| compound | system | functional | remark | result |
|---|---|---|---|---|
| In-Ga-O in the amorphous phase (In:Ga at. ratio 1:1) | O atom (bonded to 1 In and 3 Ga; 2.93 Å from the defect) at an O vacancy holding one H (charge -1; as H on metal; the missing O was bonded to 1 In and 2 Ga; nearest metals In at 1.5 Å, Ga at 1.7 Å, Ga at 2.7 Å, Ga at 3.5 Å and In at 3.7 Å) | r2SCAN meta-GGA | such values missed their lab check; a learned potential made the glass; metals trap two of the electrons, and in HSE06 such forms are almost never as stable as charge +1 | ¹⁷O quadrupolar coupling constant C_Q 2.34 MHz; quadrupolar asymmetry parameter η<sub>Q</sub> 0.68 |
| In-Ga-O in the amorphous phase (In:Ga at. ratio 1:2) | O atom (neighbours Ga at 1.83 Å (which has 4 O), In at 2.05 Å (5 O), In at 2.14 Å (6 O); 2.39 Å from the defect) at an O vacancy holding two H (charge 0; as two H on metals; the missing O was bonded to 4 Ga; nearest metals Ga at 1.6 Å, Ga at 2.1 Å, Ga at 2.3 Å, Ga at 2.3 Å and Ga at 3.2 Å) | HSE06 on r2SCAN geometries | such values missed their lab check; a learned potential made the glass | ¹⁷O quadrupolar coupling constant C_Q 5.55 MHz; quadrupolar asymmetry parameter η<sub>Q</sub> 0.42 |
| amorphous In-Ga-Zn oxide (In:Ga:Zn = 1:3:2) | O atom (neighbours Ga at 1.83 Å (which has 3 O), Zn at 1.89 Å (4 O), Zn at 2.08 Å (4 O); 2.8 Å from the defect) at an O vacancy holding two H (charge 0; as two H on metals; the missing O was bonded to 2 Ga and 1 Zn; nearest metals Ga at 1.7 Å, Zn at 2.0 Å, Ga at 2.0 Å, Ga at 3.1 Å and In at 3.4 Å) | HSE06 on r2SCAN geometries | such values missed their lab check; a learned potential made the glass | ¹⁷O quadrupolar coupling constant C_Q 3.70 MHz; quadrupolar asymmetry parameter η<sub>Q</sub> 0.41 |
| amorphous mixed oxide of indium, gallium and zinc in the atomic proportions 3:1:2 | O atom (bonded to 2 In and 1 Ga; 2.82 Å from the defect) at an O vacancy (charge +2; the missing O was bonded to 3 In and 1 Zn; nearest metals In at 2.4 Å, In at 2.5 Å, In at 2.6 Å, Zn at 2.8 Å and In at 3.5 Å) | r2SCAN meta-GGA | such values missed their lab check; a learned potential made the glass | ¹⁷O quadrupolar coupling constant C_Q 5.39 MHz; quadrupolar asymmetry parameter η<sub>Q</sub> 0.21 |
| InGaZnO<sub>4</sub> in the amorphous phase | O atom (bonded to 3 In and 1 Zn at 2.03 to 2.24 Å), defect-free, quenched sample 5 | HSE06 on r2SCAN geometries | such values missed their lab check; a learned potential made the glass | ¹⁷O quadrupolar coupling constant C_Q 2.98 MHz |
| In-Zn-O in the amorphous phase (In:Zn at. ratio 1:1) | O atom (bonded to 1 In and 2 Zn; to 1 In and 3 Zn without the defect; 2.77 Å from the defect) at an O vacancy (charge +2; the missing O was bonded to 3 In and 1 Zn; nearest metals Zn at 2.1 Å, In at 2.4 Å, In at 2.6 Å, In at 2.7 Å and Zn at 2.8 Å) | r2SCAN meta-GGA | such values missed their lab check; a learned potential made the glass | ¹⁷O quadrupolar coupling constant C_Q 3.31 MHz; quadrupolar asymmetry parameter η<sub>Q</sub> 0.40 |
| amorphous In-Ga-Zn oxide (In:Ga:Zn = 4:2:3) | O atom (bonded to 1 In, 1 Ga and 1 Zn; 3.34 Å from the defect) at an O vacancy (charge 0; the missing O was bonded to 1 In, 1 Ga and 2 Zn; nearest metals Ga at 1.7 Å, Zn at 1.9 Å, Zn at 2.0 Å, In at 2.9 Å and Ga at 3.2 Å) | HSE06 on r2SCAN geometries | such values missed their lab check; a learned potential made the glass | ¹⁷O quadrupolar coupling constant C_Q 5.74 MHz |
| In-Zn-O in the amorphous phase (In:Zn at. ratio 5:1) | O atom (bonded to 3 In; 2.98 Å from the defect) at an O vacancy holding one H (charge -1; as H on metal; the missing O was bonded to 3 In; nearest metals In at 1.9 Å, In at 2.0 Å, In at 2.4 Å, In at 2.7 Å and Zn at 4.0 Å) | r2SCAN meta-GGA | such values missed their lab check; a learned potential made the glass; the structure isn't a minimum in HSE06; it may ionize in a larger cell; metals trap two of the electrons, and in HSE06 such forms are almost never as stable as charge +1; the sign means little, as η is near 1 | ¹⁷O quadrupolar coupling constant C_Q 4.26 MHz; quadrupolar asymmetry parameter η<sub>Q</sub> 0.98 |